Simulation summary

Within DD-r2SCANH with spin-orbit coupling, ScMoO$_4$ [P-1] is found to have a DD-r2SCANH minimum direct gap minus fundamental gap of 0.01 eV.
Within DD-r2SCANH with spin-orbit coupling, Mg2CdZn2Se5 [Imm2] is found to have a DD-r2SCANH minimum direct gap minus fundamental gap of 0.00 eV.